{"formula": "ScCu5", "sg": "F-43m", "xc": "PBEsol", "bulk elastic modulus [GPa]": 140}
{"formula": "Hf2RePt", "sg": "Cmmm", "xc": "PET-OMat-S (machine-learned potential)", "bulk elastic modulus [GPa]": 189}
{"formula": "Pt3S3Te2Se", "sg": "Cm", "xc": "r2SCAN+D3(BJ)", "bulk elastic modulus [GPa]": 50}
{"formula": "ordered ZnSe0.125Te0.875", "sg": "Pmm2", "xc": "PET-OMat-S (machine-learned potential)", "bulk elastic modulus [GPa]": 44}
{"formula": "Mg5CdSSe5", "sg": "P31m", "xc": "r2SCAN", "bulk elastic modulus [GPa]": 52}
{"formula": "MgZnO2", "sg": "Pmmn", "xc": "PET-OMAD-S+D3(BJ) (machine-learned potential)", "bulk elastic modulus [GPa]": 191}
{"formula": "Ti3Ru", "sg": "Immm", "xc": "PET-OMAD-S (machine-learned potential)", "bulk elastic modulus [GPa]": 140}
{"formula": "Mn5Fe7Co2Ge2", "sg": "Pm", "xc": "MACE-MPA-0 (machine-learned potential)", "bulk elastic modulus [GPa]": 143}
{"formula": "Au3Cu2", "sg": "Fmmm", "xc": "PBEsol", "bulk elastic modulus [GPa]": 171}
{"formula": "Hf4C2AsS", "sg": "P-6m2", "xc": "PBEsol", "bulk elastic modulus [GPa]": 185}
{"formula": "ordered Ba0.75Ca0.25O", "sg": "Pm-3m", "xc": "HSE06", "bulk elastic modulus [GPa]": 81}
{"formula": "MgLa3Al2", "sg": "P-3m1", "xc": "PBEsol", "bulk elastic modulus [GPa]": 46}
{"formula": "Co2Pt3Ni2", "sg": "R3m", "xc": "PET-OMat-S (machine-learned potential)", "bulk elastic modulus [GPa]": 212}
{"formula": "Yb2Ni4SnPb", "sg": "P4/mmm", "xc": "PET-OMat-S (machine-learned potential)", "bulk elastic modulus [GPa]": 92}
{"formula": "VSnGe", "sg": "P3212", "xc": "HSE06", "bulk elastic modulus [GPa]": 119}
{"formula": "TiCu3Al2", "sg": "P63/mmc", "xc": "PET-OMAD-S (machine-learned potential)", "bulk elastic modulus [GPa]": 125}
{"formula": "Hf2PdSi2", "sg": "Immm", "xc": "PBEsol", "bulk elastic modulus [GPa]": 173}
{"formula": "BaSrPdAg", "sg": "F-43m", "xc": "PBEsol", "bulk elastic modulus [GPa]": 37}
{"formula": "Ca2ZnNSb", "sg": "P21/m", "xc": "MACE-MPA-0 (machine-learned potential)", "bulk elastic modulus [GPa]": 51}
{"formula": "CoCu3Al4", "sg": "P4/mmm", "xc": "MACE-MPA-0 (machine-learned potential)", "bulk elastic modulus [GPa]": 136}
{"formula": "Ge3Si3N8", "sg": "P3", "xc": "PBEsol", "bulk elastic modulus [GPa]": 201}
{"formula": "ordered KSbS0.5Te1.5", "sg": "P1", "xc": "PET-OMat-S (machine-learned potential)", "bulk elastic modulus [GPa]": 11}
{"formula": "Ga4Al3P3Sb4", "sg": "R3m", "xc": "PBEsol", "bulk elastic modulus [GPa]": 62}
{"formula": "ordered SrPdSi0.5Ge2.5", "sg": "Amm2", "xc": "PET-MAD-S 1.6 (machine-learned potential)", "bulk elastic modulus [GPa]": 75}
{"formula": "Y3LuS4Te2", "sg": "C2", "xc": "r2SCAN", "bulk elastic modulus [GPa]": 51}
{"formula": "ordered InP0.4As0.4Sb0.2", "sg": "Cm", "xc": "PBEsol", "bulk elastic modulus [GPa]": 56}
{"formula": "Ga2Al3O8", "sg": "C2/m", "xc": "PBEsol", "bulk elastic modulus [GPa]": 181}
{"formula": "Pt5Ni", "sg": "Pm", "xc": "EAM (force field)", "bulk elastic modulus [GPa]": 245}
{"formula": "Cr5Mn", "sg": "C2/m", "xc": "PET-OMat-S (machine-learned potential)", "bulk elastic modulus [GPa]": 176}
{"formula": "Hg2Zn4S2TeSe3", "sg": "Cm", "xc": "MACE-MPA-0 (machine-learned potential)", "bulk elastic modulus [GPa]": 47}
{"formula": "MnSb2", "sg": "Pa-3", "xc": "PBEsol", "bulk elastic modulus [GPa]": 70}
{"formula": "Hf3Pd3BiSb2", "sg": "P-62m", "xc": "PET-OMat-S (machine-learned potential)", "bulk elastic modulus [GPa]": 119}